Simulation summary

## amorphous WO3 with 4.1 OH per nm² (a model of tungsten's native oxide), reaction O-[C3H9Si]* + MoO2Cl2 → O-MoOCl2(O[C3H9Si])* at a full inhibitor layer of (dimethylamino)trimethylsilane (bound by SiMe3(NMe2) + H* → SiC3H9* + C2H7N; 2.7 per nm²), 1.46 nm² cell, gas at 10 Pa
transition-state theory on HSE06-D3(BJ)//r2SCAN+rVV10 results
remark: not checked against measurements; one patch of a glass that a learned potential made; with estimated vibrations
log10 of the rate constant from the adsorbed state in s⁻¹ at 400 °C: -3.0

## clean copper (111) surface, reaction HexSH → SH* + C6H13* (HexSH = hexanethiol), 0.88 nm² cell, gas at 10 Pa
transition-state theory on optB88-vdW//r2SCAN+rVV10 results
remark: r2SCAN+rVV10 missed its lab check on sticking probabilities; crowded by its periodic images; with estimated vibrations
log10 of the rate constant from the adsorbed state in s⁻¹ at 250 °C: 3.8

## methyl-terminated amorphous SiO2 with residual OH (2.8 Si-CH3 and 1.4 OH per nm²), a model of SiOCH, reaction CF3COOH → C2HO2F3(CH3)* (in which the surface's Si-C bond parts, with what it took from the surface in brackets), 1.45 nm² cell, gas at 10 Pa
transition-state theory on rev-vdW-DF2//r2SCAN+rVV10 results
remark: this method missed its lab check on sticking probabilities; one patch of a glass that a learned potential made; the slab may have a lower form; with estimated vibrations
log10 of the rate constant from the adsorbed state in s⁻¹ at 250 °C: -13.9

## a-Al2O3 with an OH site density of 7.2 sites/nm², reaction [C11H19O2]* + Mo(CO)6 → [C11H19O2]Mo(CO)5* + CO at a full inhibitor layer of 2,2,6,6-tetramethyl-3,5-heptanedione (enol) (bound by Hthd + OH* → C11H19O2* + H2O; 1.8 per nm²), less one molecule per cell,, 1.11 nm² cell, gas at 10 Pa
transition-state theory on optB88-vdW//r2SCAN+rVV10 results
remark: not checked against measurements; one patch of a glass that a learned potential made; the slab has a lower form; with estimated vibrations
log10 of the rate constant from the adsorbed state in s⁻¹ at 250 °C: -5.7

## a-HfO2 with an OH site density of 6.7 sites/nm², reaction [C5H7O2]* + Hf(NMe2)4 → NMe2* + [C5H7O2]Hf(NMe2)3* (Hf(NMe2)4 = tetrakis(dimethylamido)hafnium) at a full inhibitor layer of acetylacetone (enol) (bound by Hacac + OH* → C5H7O2* + H2O; 3.3 per nm²), less one molecule per cell,, 1.19 nm² cell, gas at 10 Pa
transition-state theory on ωB97M-V//r2SCAN+rVV10 results
remark: not checked against measurements; from a constrained structure, not a true saddle; one patch of a glass that a learned potential made; the constraint may raise the top; with estimated vibrations
log10 of the rate constant from the adsorbed state in s⁻¹ at 250 °C: -8.7

## clean tungsten (110) surface, reaction Hf(NMe2)4 → Hf(NMe2)3* + NMe2* (Hf(NMe2)4 = tetrakis(dimethylamido)hafnium) at a full inhibitor layer of isopropanol (bound by iPrOH → C3H7O* + ½ H2; 4.0 per nm²), 1.48 nm² cell, gas at 10 Pa
transition-state theory on optB88-vdW//r2SCAN+rVV10 results
remark: not checked against measurements; from a constrained structure, not a true saddle; with estimated vibrations
log10 of the rate constant from the adsorbed state in s⁻¹ at 250 °C: -15.5

## clean ruthenium (0001) surface, reaction [C4H7O]* + Ru(dmbd)(CO)3 → [C4H7O]Ru(dmbd)(CO)2* + CO (Ru(dmbd)(CO)3 = tricarbonyl(2,3-dimethylbutadiene)ruthenium) at a full inhibitor layer of butanal (bound by butanal → C4H7O* + ½ H2; 3.8 per nm²), 1.57 nm² cell, gas at 10 Pa
transition-state theory on rev-vdW-DF2//r2SCAN+rVV10 results
remark: not checked against measurements; from a constrained structure, not a true saddle; the constraint may raise the top; the products lie above the transition state; with estimated vibrations
log10 of the rate constant from the adsorbed state in s⁻¹ at 250 °C: -11.3

## amorphous Si3N4, surface groups: 4.3 NH2/nm² + 4.3 NH/nm², reaction [C2H3O2]* + Ru(dmpd)2 → dmpd* + [C2H3O2]Ru(dmpd) (Ru(dmpd)2 = bis(2,4-dimethylpentadienyl)ruthenium) at a full inhibitor layer of acetic acid (bound by AcOH + NH2* → C2H3O2* + NH3; 4.3 per nm²), less one molecule per cell,, 1.16 nm² cell, gas at 10 Pa
transition-state theory on rev-vdW-DF2//r2SCAN+rVV10 results
remark: not checked against measurements; from a constrained structure, not a true saddle; its edge-sharing tetrahedra may be unusually reactive; one patch of a glass that a learned potential made; the slab has a lower form; with estimated vibrations
log10 of the rate constant from the adsorbed state in s⁻¹ at 250 °C: -30.0

## amorphous TiO2 with 4.1 OH per nm², reaction MoCl5 → MoCl4* + Cl* at a full inhibitor layer of butylphosphonic acid (bound by BuPO3H2 + OH* → PC4H10O3* + H2O; 3.4 per nm²), less one molecule per cell,, 1.46 nm² cell, gas at 10 Pa
transition-state theory on optB88-vdW//r2SCAN+rVV10 results
remark: not checked against measurements; from a constrained structure, not a true saddle; one patch of a glass that a learned potential made; the reference layer relaxed to a lower form; with estimated vibrations
log10 of the rate constant from the adsorbed state in s⁻¹ at 400 °C: 2.9

## hydroxylated m-ZrO2(-111) with 4.5 bridging OH/nm², reaction [C6H6N]* + Ru(tmm)(CO)3 → [C6H6N]Ru(tmm)(CO)2* + CO (Ru(tmm)(CO)3 = tricarbonyl(trimethylenemethane)ruthenium) at a full inhibitor layer of aniline (bound by aniline + OH* → C6H6N* + H2O; 2.3 per nm²), less one molecule per cell,, 1.33 nm² cell, gas at 10 Pa
transition-state theory on ωB97M-V//r2SCAN+rVV10 results
remark: not checked against measurements; an unconfirmed saddle; with estimated vibrations
log10 of the rate constant from the adsorbed state in s⁻¹ at 250 °C: -6.7

## clean molybdenum (110) surface, reaction Mo(NtBu)2(NMe2)2 → Mo(NtBu)(NMe2)2* + NtBu* (Mo(NtBu)2(NMe2)2 = bis(tert-butylimido)bis(dimethylamido)molybdenum) at a full inhibitor layer of butylphosphonic acid (bound by BuPO3H2 → PC4H10O3* + ½ H2; 5.9 per nm²), less one molecule per cell,, 1.54 nm² cell, gas at 10 Pa
transition-state theory on rev-vdW-DF2//r2SCAN+rVV10 results
remark: not checked against measurements; a structure isn't fully relaxed; a surface atom is drawn up, over an unknown barrier; from a constrained structure, not a true saddle; its electronic state is in doubt; the reference layer relaxed to a lower form; with estimated vibrations
log10 of the rate constant from the adsorbed state in s⁻¹ at 250 °C: -62.2